Computed values

With DFT (r2SCAN), we obtain for BaSrGe3 (space group Cmcm) a product of resistivity and electron mean free path along the least favourable axis of 44.8 ×10⁻¹⁶ Ω m².
Calculations on BaCr4S7 (space group P2_1/c) with DFT (r2SCAN) yield a conduction-band density-of-states effective mass of 3.1 m_e, a NC (300 K) of 1.4e+20 per cm³, an energy difference from the first conduction band to the next with the same spin of 0.00 eV, an effective hole mass of 2.6 m_e, a density of states effective mass of holes of 2.9 m_e and a valence-band effective DOS at 300 K of 1.2e+20 per cm³.